DFT results

Magnéli phase V₄O₇
functional: r2SCAN+U
hole mass (at 46° from a): 2.7 m_e
hole mass (at 17° from c): 3.3 m_e
hole mass (at 43° from the normal to the bc plane): 5.5 m_e

Sc(SeO₃)(OH) (P1̄)
functional: DFT-r2SCAN
hole mass (at 6° from a): 3.9 m_e
hole mass (at 5° from c): 6.0 m_e
hole mass (normal to the ac plane): 7.0 m_e